GGA-PBEsol predicts that P substituting for C (next to 3 Si and 1 W) in WSiC2 in P3m1 (6.25% P) has a lattice constant a of 3.127 Å, a lattice constant c of 11.15 Å, a mean distance from the doped site to its 4 nearest neighbours of 2.247 Å and a change in volume per atom of 2.848 %.
GGA-PBE gives a F_O center (site 4 of 8) in triclinic Al2TaNbO8 in P1 (substituted fraction x = 1/24) a lattice constant a of 3.815 Å, a lattice constant b of 6.426 Å, a lattice constant c of 6.539 Å, a mean distance from the doped site to its 2 nearest neighbours of 2.018 Å and a change in volume per atom of 0.748 %.
PBE+D3(BJ) gives monoclinic ordered W0.5Mo0.5S2 in Cm a lattice constant a of 12.15 Å, a lattice constant b of 3.155 Å, a lattice constant c of 5.465 Å, a density of 6.540 g/cm³, a mean distance to the nearest neighbour of 2.402 Å and a β of the conventional cell of 98.63 °.
GGA-PBE predicts that PtSn4-type IrSn4 has a lattice constant a of 6.424 Å, a lattice constant b of 11.69 Å, a lattice constant c of 6.370 Å, a density of 9.262 g/cm³, a mean distance to the nearest neighbour of 2.785 Å and a shortest distance between two atoms of 2.785 Å.
GGA-PBEsol gives orthorhombic TaW3Si8 in Cmmm a lattice constant a of 4.553 Å, a lattice constant b of 7.895 Å and a lattice constant c of 9.095 Å.
GGA-PBEsol gives TiMoPd2Si4 in P4/mmm a lattice constant a of 4.127 Å and a lattice constant c of 6.481 Å.
rev-vdW-DF2 predicts that a P_Se center (next to 3 W) in trigonal WMoSe2Te2 in P3m1 (with 12.5% phosphorus) has a lattice constant a of 3.425 Å, a lattice constant c of 13.33 Å, a mean distance from the doped site to its 3 nearest neighbours of 2.415 Å and a change in volume per atom of -1.077 %.
r²SCAN gives monoclinic Sc2GeSiO7 in Cm a lattice constant a of 6.527 Å, a lattice constant b of 8.599 Å, a lattice constant c of 4.809 Å, a density of 3.817 g/cm³, a mean distance to the nearest neighbour of 1.746 Å and a β of the conventional cell of 102.7 °.
r²SCAN predicts that InGaAs2 in P1 has a lattice constant a of 4.165 Å, a lattice constant b of 7.216 Å and a lattice constant c of 11.03 Å.
GGA-PBEsol gives a Sb_Ti center (site 3 of 3) in monoclinic ordered Hf0.25Ti0.75O2 in Cm (with 16.7% antimony) a lattice constant a of 10.63 Å, a lattice constant b of 3.866 Å, a lattice constant c of 7.685 Å, a mean distance from the doped site to its 6 nearest neighbours of 1.996 Å and a change in volume per atom of 2.737 %.
GGA-PBEsol predicts that an As_Ge center (next to 3 Ge and 1 Si) in trigonal Si3Ge2Sn in P3m1 (substituted fraction x = 1/8) has a lattice constant a of 4.060 Å, a lattice constant c of 9.785 Å, a mean distance from the doped site to its 4 nearest neighbours of 2.498 Å and a change in volume per atom of 0.219 %.
GGA-PBEsol predicts that a B_Si center in cubic dinickel orthosilicate (Ni2SiO4) in Fd-3m (substituted fraction x = 1/4) has a lattice constant a of 7.927 Å, a mean distance from the doped site to its 4 nearest neighbours of 1.528 Å and a change in volume per atom of -3.473 %.